We ran RPBE//rev-vdW-DF2 on the reaction Ir(CH3NC(CH2)NCH3)* → Ir* + CH3NC(CH2)NCH3* on Si-terminated IrSi(011) (axes b < a < c) (remark: this method puts whole depositions too far uphill) and found that its energy of reaction with all species adsorbed separately is 0.78 eV.
When tin-doped HfO₂, monoclinic P21/c polymorph, 12.5% cation-site doping (cell and ions relaxed to zero stress, single Hf₂₈Sn₄O₆₄ SQS cell) is calculated with HSE06 on r2SCAN+rVV10 geometries (remark: not checked against measurements), the computed energy gap (counting any defect levels) is 5.25 eV.
When the reaction MoCl2* + H* → MoCl* + HCl* on Si-terminated hexagonal MoSi2(10-11) is calculated with harmonic transition-state theory on RPBE//rev-vdW-DF2 (remark: the saddle is only one stage's, and another may be higher; the path may not begin at the reactant's pose; DFT didn't follow the whole path), the log10(k_rev/s⁻¹) at 300 °C, per site at unit coverages is 9.0.
When SiCl adsorbed on the W (110) facet is calculated with rev-vdW-DF2 (remark: some starts fell apart, so it may be short-lived), the nearest-neighbour Si_ads–W_surf distance is 2.46 Å and the d(Si–Cl) in the adsorbate is 2.07 Å.
We ran r2SCAN on one impact of a neutral 6.8 eV Xe atom on pristine platinum (111) surface (at peak projectile force in an impact at 30° to the surface normal on a slab at 0 K, incoming line at perpendicular distances of 1.24 and 1.32 Å from two uppermost Pt atoms) (remark: not checked against measurements; one trajectory, not a mean) and found that its potential energy U, with U = 0 for the slab at rest and the projectile infinitely far away is 3.24 eV.
When a Si dangling bond back-bonded to three O atoms near the interface of SiO₂ on Si₀.₇₅Ge₀.₂₅(110) strained to Si (in the amorphous SiO₂, 4.3 Å away from interface 2) is calculated with HISS (remark: one site in one model; the same calculation in HSE06 missed its lab check), the Fermi level position above the Si₀.₇₅Ge₀.₂₅ VBM where the stable charge state changes between +1 and 0 is 0.79 eV.
When the reaction N-H* + HfCp(NMe2)3 → N-Hf(C5H5)(NMe2)2* + HNMe2 (HfCp(NMe2)3 = (cyclopentadienyl)tris(dimethylamido)hafnium) on AlN(0001), with NH2 on three in four of the top Al atoms and NH3 on the rest (1.00 nm² cell, gas at 10 Pa) is calculated with transition-state theory on optB88-vdW//r2SCAN+rVV10 (remark: r2SCAN+rVV10 missed its lab check on sticking probabilities; an upper limit; the polar slab has an unscreened field; the product isn't quite the equation's), the Arrhenius activation energy at 250 °C, relative to the adsorbed state is 2.08 eV, the log10(k/s⁻¹) from the adsorbed state at 250 °C is -9.1 and the log10 of the reaction probability at 250 °C is -19.7.
We ran r2SCAN on HSE06 geometries on substitutional nitrogen on the oxygen site in rutile SnO₂ (space group P4₂/mnm) (charge +2, spin 1/2, about C1 symmetry, nucleus: N with 1 O at 1.40 Å and 2 Sn at 2.06 to 2.25 Å, part of the defect and with the most spin) (remark: this charge is never the stable one) and found that its ¹⁴N NQCC is -5.10 MHz and its local spin population from Voronoi analysis is 0.780 electrons.